DFT results

According to r²SCAN, the (001) surface of CsI3 [Pnma] (10.5 Å film) has an average distance from each atom to its closest neighbor of 3.152 Å, a distance between the top and bottom atomic planes of the slab of 10.03 Å and a minimum distance between any two atoms of 2.825 Å.
According to GGA-PBE, the (111) surface of CuAl3 [Pm-3m] (6.8 Å film) has an average distance from each atom to its closest neighbor of 2.716 Å, a distance between the top and bottom atomic planes of the slab of 4.569 Å and a minimum distance between any two atoms of 2.679 Å.
According to GGA-PBE, orthorhombic CoWP (010) [Pnma] (film thickness 7.5 Å) has an average distance from each atom to its closest neighbor of 2.298 Å, a distance between the top and bottom atomic planes of the slab of 5.845 Å and a minimum distance between any two atoms of 2.215 Å.
According to GGA-PBEsol, trigonal SnGe2SSe2 (11-20) [P3m1] (film thickness 5.9 Å) has an average distance from each atom to its closest neighbor of 2.480 Å, a distance between the top and bottom atomic planes of the slab of 4.010 Å and a minimum distance between any two atoms of 2.344 Å.